Computed values

amorphous Si3N4 film surface with NH2 and NH site densities of 4.3 and 4.3 nm⁻², respectively, reaction N-H* + CCTBA → N-Co2(CO)6(C6H10·H)* (with further changes of bonds; CCTBA = dicobalt hexacarbonyl tert-butylacetylene), 1.16 nm² cell / rev-vdW-DF2//r2SCAN+rVV10 (remark: r2SCAN+rVV10 missed its lab check on barriers; a higher saddle may lie on the way; a lower path may exist; its edge-sharing tetrahedra may be unusually reactive; one patch of a glass that a learned potential made; the slab has a lower form) / transition-state energy relative to the separated reactants 1.44 eV
amorphous Al2O3 with 7.2 OH/nm², reaction O-H* + AsH3 → O-AsH2* + H2 (with that O pulled off the surface in the product's settled form, so that the unit has no bond to the surface), 1.11 nm² cell, gas at 10 Pa / transition-state theory on optB88-vdW//r2SCAN+rVV10 (remark: r2SCAN+rVV10 missed its lab check on sticking probabilities; a lower path may exist; one patch of a glass that a learned potential made; the slab has a lower form) / Arrhenius activation energy of the surface reaction starting from the adsorbed state at 250 °C 1.66 eV / base-10 logarithm of the unimolecular rate constant from the adsorbed state in s⁻¹ at 250 °C -4.9 / log10 of the reaction probability per impingement at T = 250 °C -16.9
aminated monoclinic HfO2(001) with 3.8 × 10¹⁴ cm⁻² bridging NH2 and 3.8 × 10¹⁴ cm⁻² bridging OH, reaction O-H* + HfCl4 → O-HfCl3* + HCl, 1.06 nm² cell, gas at 10 Pa / transition-state theory on rev-vdW-DF2//r2SCAN+rVV10 (remark: not checked against measurements; the slab has a lower form) / Arrhenius activation energy for product desorption into the gas phase at 250 °C 0.45 eV / log10 of the desorption rate constant of the gaseous product in s⁻¹ at 250 °C 11.3
clean W(110), reaction C3H7O* + H2O → iPrOH + OH* at a full inhibitor layer of isopropanol (bound by iPrOH → C3H7O* + ½ H2; 4.0 per nm²), 1.48 nm² cell, gas at 10 Pa / transition-state theory on rev-vdW-DF2//r2SCAN+rVV10 (remark: r2SCAN+rVV10 missed its lab check on layers' densities and losses) / Arrhenius activation energy for product desorption into the gas phase at 250 °C 0.88 eV / log10 of the desorption rate constant of the gaseous product in s⁻¹ at 250 °C 9.9
methylated amorphous SiO2 (a model of SiOCH), with 2.8 Si-CH3 and 1.4 OH per nm², reaction O-H* + Cu(hfac)2 → O-Cu(hfac)* + Hhfac (Cu(hfac)2 = bis(hexafluoroacetylacetonato)copper), 2.90 nm² cell / rev-vdW-DF2//r2SCAN+rVV10 (remark: not checked against measurements; one patch of a glass that a learned potential made; the slab may have a lower form) / reaction energy from the separated reactants to the separated products 0.38 eV
bare Ru(0001), reaction Cu(hfac)2 → C10HCuF12O4* + H* (by C-H scission; Cu(hfac)2 = bis(hexafluoroacetylacetonato)copper) at a full inhibitor layer of (dimethylamino)trimethylsilane (bound by SiMe3(NMe2) → SiC5H14N* + ½ H2; 1.9 per nm²), 1.57 nm² cell, gas at 10 Pa / transition-state theory on rev-vdW-DF2//r2SCAN+rVV10 (remark: not checked against measurements; an unconfirmed saddle; the adsorbed precursor is ionized, so this holds only at about one per cell; the inhibitors move aside, over an unknown barrier; with estimated vibrations) / Arrhenius activation energy of the surface reaction starting from the adsorbed state at 250 °C 0.74 eV / base-10 logarithm of the unimolecular rate constant from the adsorbed state in s⁻¹ at 250 °C 3.4
clean TiN (100) facet, reaction Ru(tmm)(CO)3 → Ru(tmm)(CO)2* + CO* (Ru(tmm)(CO)3 = tricarbonyl(trimethylenemethane)ruthenium) at a full inhibitor layer of benzoic acid (bound by PhCOOH → C7H5O2* + ½ H2; 5.6 per nm²), less one molecule per cell,, 1.78 nm² cell, gas at 10 Pa / transition-state theory on optB88-vdW//r2SCAN+rVV10 (remark: not checked against measurements; from a constrained structure, not a true saddle; other bonds change too; the final products' energy is unknown; with estimated vibrations) / log10 of the net turnover frequency in s⁻¹ at 150 °C, neglecting competing reactions -47.9 / log10 of the net turnover frequency in s⁻¹ at 250 °C, neglecting competing reactions -39.2 / log10 of the net turnover frequency in s⁻¹ at 350 °C, neglecting competing reactions -33.3
wurtzite CoO(0001) with 5.7 bridging OH per nm² (a model of cobalt's native oxide), reaction MoO2Cl2 → MoO2Cl* + Cl* at a full inhibitor layer of 3-hexyne (bound by hexyne + H* → C6H11*; 2.8 per nm²), less one molecule per cell,, 1.40 nm² cell, gas at 10 Pa / transition-state theory on r2SCAN+rVV10 (remark: not checked against measurements; a lower path may exist; a surface atom is drawn up, over an unknown barrier; from a constrained structure, not a true saddle; the rate leaves out the wait in a deeper state, so may be far too fast; the reference layer relaxed to a lower form; the top may be a constrained point on the way into the layer; with estimated vibrations) / log10 of the net turnover frequency in s⁻¹ at 250 °C, neglecting competing reactions -7.1 / log10 of the net turnover frequency in s⁻¹ at 400 °C, neglecting competing reactions -2.5 / log10 of the net turnover frequency in s⁻¹ at 550 °C, neglecting competing reactions -0.5
bare tetragonal W2N(001), of the β-Mo2N type, reaction HfCl4 → HfCl3* + Cl*, 1.46 nm² cell / r2SCAN+rVV10 (remark: this method missed its lab check on barriers; the slab has a lower form) / E_a from the adsorbed state 0.83 eV / transition-state energy relative to the separated reactants -3.93 eV
amorphous InGaZnO4 with 6.9 OH/nm², reaction O-H* + Hf(MeCp)2Me(OMe) → O-Hf(MeCp)2Me* + MeOH (Hf(MeCp)2Me(OMe) = methoxo(methyl)bis(methylcyclopentadienyl)hafnium), 1.16 nm² cell / HSE06-D3(BJ)//r2SCAN+rVV10 (remark: r2SCAN+rVV10 missed its lab check on barriers; one patch of a glass that a learned potential made; the slab has a lower form) / E_a from the adsorbed state 0.56 eV / transition-state energy relative to the separated reactants -1.10 eV
clean Cu(111), reaction Rh(acac)3 → Rh(acac)2* + acac* (Rh(acac)3 = tris(acetylacetonato)rhodium), 1.48 nm² cell, gas at 10 Pa / transition-state theory on optB88-vdW//r2SCAN+rVV10 (remark: r2SCAN+rVV10 missed its lab check on sticking probabilities; a lower, reacted state exists; with estimated vibrations) / base-10 logarithm of the unimolecular rate constant from the adsorbed state in s⁻¹ at 250 °C 3.2
bare TiSi2 (C54) (001), reaction Ru(EtCp)(dmpd) → C14H19Ru* + H* (by C-H scission; Ru(EtCp)(dmpd) = (2,4-dimethylpentadienyl)(ethylcyclopentadienyl)ruthenium), 1.57 nm² cell, gas at 10 Pa / transition-state theory on optB88-vdW//r2SCAN+rVV10 (remark: r2SCAN+rVV10 missed its lab check on sticking probabilities; a higher saddle may lie on the way; its electronic state is in doubt; other bonds change too; the adsorbed molecule has a nearly broken bond; the slab has a lower form; with estimated vibrations) / log10 of the net turnover frequency in s⁻¹ at 150 °C, neglecting competing reactions 4.1 / log10 of the net turnover frequency in s⁻¹ at 250 °C, neglecting competing reactions 4.1 / log10 of the net turnover frequency in s⁻¹ at 350 °C, neglecting competing reactions 4.1 / log10 of the net turnover frequency in s⁻¹ at 450 °C, neglecting competing reactions 4.1
Si(100)-(2×1) surface with one NH2 and one H per dimer and all NH2 groups aligned on one side of the row, reaction [C4H9S]* + MoO2Cl2 → Cl* + [C4H9S]MoO2Cl at a full inhibitor layer of butanethiol (bound by BuSH + NH2* → C4H9S* + NH3; 3.4 per nm²), 1.18 nm² cell / r2SCAN+rVV10 (remark: not checked against measurements; an unconfirmed saddle) / transition-state energy relative to the separated reactants 0.84 eV / E_a from the adsorbed state 1.25 eV
clean Mo(110), Mo(CO)6 adsorbed on a full inhibitor layer of N,N-dimethylaniline (bound by PhNMe2 → C8H10N* + ½ H2; 2.0 per nm²), less one molecule per cell,, 1.54 nm² cell, gas at 10 Pa / transition-state theory on r2SCAN+rVV10 (remark: not checked against measurements; the adsorbed molecule has taken so much charge that it has all but reacted; with estimated vibrations) / base-10 logarithm of the equilibrium fractional coverage of the intact adsorbate at 250 °C, without reactions 0.0
pristine TiN(100) against an amorphous SiO2 surface carrying 4.1 OH groups per nm², initial uptake of bis(acetylacetonato)dicarbonylruthenium with no inhibitor, precursor at 10 Pa / transition-state theory on rev-vdW-DF2//r2SCAN+rVV10 (no better than guessing on published processes) (remark: this method missed its lab check on sticking probabilities; first steps on ideal surfaces, not a film's selectivity; one patch of a glass that a learned potential made; the slab has a lower form; this approach missed its lab check on selectivity; uptake on SiO2 is rough; uptake on TiN(100) may be too high) / log₁₀(r(TiN(100))/r(SiO2)), T = 250 °C 11.5 / log₁₀(r(TiN(100))/r(SiO2)), T = 350 °C 10.0
hydroxylated rutile SnO2(110), with 4.7 terminal OH and 4.7 bridging OH per nm², reaction O-[C3H9Si]* + MoCl5 → O-MoCl4* + [C3H9Si]Cl at a full inhibitor layer of (dimethylamino)trimethylsilane (bound by SiMe3(NMe2) + H* → SiC3H9* + C2H7N; 2.3 per nm²), less one molecule per cell,, 1.29 nm² cell, gas at 10 Pa / transition-state theory on rev-vdW-DF2//r2SCAN+rVV10 (remark: not checked against measurements; a higher saddle may lie on the way; an unconfirmed saddle; sensitive to the slab's thickness; with estimated vibrations) / base-10 logarithm of the unimolecular rate constant from the adsorbed state in s⁻¹ at 400 °C -14.5